Calculated properties

At the r2SCAN level, LiNi7O8 in P-1 shows a K_0 of 200 GPa.

According to r2SCAN, BiSbTe2Se in R3m has a total magnetic moment per atom of 0.00 μB/atom.

At the HSE06+D3 level, Cu2VTe2 in R-3m shows a volume per atom of 19.6 A^3/atom.

According to r²SCAN+rVV10 with independent particles and HSE06's gap, where absorption reaches 1 per μm, NdAsSe in Imm2 (gap: HSE06, wavelength: 589, thickness: 500) has an E(α = 1 μm⁻¹) of 0.43 eV.

At the Boltzmann equation in PET-MAD, on a structure that the potential relaxed and DFT didn't level, CdSbAs in Pna21 (temperature: 300) shows a proportion of lattice thermal conductivity due to interband phonon tunnelling at room temperature (Boltzmann transport, machine-learned interatomic potential) of 2.46 %, a fraction of the scattering of heat-carrying phonons arising from four-phonon (4ph) processes at room temperature in a Boltzmann transport calculation with a machine learning interatomic potential (MLIP) of 12.9 %, a phonon mean-free-path at a normalised accumulated thermal conductivity of 0.5 at room temperature (Peierls–Boltzmann equation, ML interatomic potential) of 116.2 nm, a lattice contribution to the a-axis thermal conductivity at room temperature (MLFF + BTE) of 2.44 W/(m K), a lattice thermal conductivity along the b axis at room temperature from the Boltzmann transport equation with a machine-learning potential of 2.39 W/(m K) and a phonon thermal conductivity along the c axis at room temperature from the BTE with an ML potential of 2.79 W/(m K).

At the r2SCAN level, wurtz-stannite Cu2CdSiSe4 shows a smallest zone-centre mode Grüneisen parameter γ_i (ω > 50 cm⁻¹) of -0.36, a Grüneisen constant of the highest-wavenumber vibration at the Brillouin zone centre of 1.07, a slope of wavenumber versus pressure for the highest mode at the Brillouin zone centre of 6.67 cm⁻¹ per GPa, a highest Γ-point phonon frequency without LO–TO splitting of 412 1/cm, a pressure derivative of the highest Raman-active phonon frequency of 6.67 cm⁻¹ per GPa and a hydrostatic bulk modulus of 66 GPa.

At the r2SCAN level, PaMnC2 in P4/nmm shows a maximum local magnetic moment of 1.91 μ_B, a magnetization of 0.45 T, an unsigned degree of spin polarisation at E_F of 46 % and an energy advantage of parallel spin alignment over the best alternative arrangement of 8.4 meV per magnetic atom.

At the r²SCAN+rVV10, with independent particles level, Ge2SbAs3 in P3m1 shows a k (film, λ = 365 nm) of 2.55 and a film refractive index at 365 nm of 4.13.

At the Boltzmann equation in r²SCAN level, Nd2MoO6 in C2/c (temperature: 300) shows a r²SCAN-calculated mean κ_ph at room temperature of 2.66 W/(m K), a lattice contribution to the thermal conductivity along the least conducting axis at room temperature, calculated by solving the BTE with the r²SCAN functional of 2.31 W/(m K), a ratio of largest to smallest principal lattice thermal conductivity at room temperature from the phonon Boltzmann equation at the r²SCAN level of 1.33, a mean relative phonon linewidth at room temperature (r2SCAN) of 2.4 % and a ratio of coherence conductivity κ_c to total lattice thermal conductivity κ_L at room temperature (BTE with the r2SCAN functional) of 19.35 %.

At the r2SCAN level, Rh5AgIn4 in P4/m shows a total magnetic moment per atom of 0.00 μB/atom.

At the r2SCAN level, Tm4PtAl in F-43m (remark: 4f moments left out) shows a total magnetic moment per atom of 0.00 μB/atom.

At the r2SCAN level, NbCoPb in F-43m shows a D_calc of 10.95 g/cm3, a decomposition energy ΔE_d (compound minus competing phases) of 121 meV atom⁻¹ and an E_coh of 4.62 eV atom⁻¹.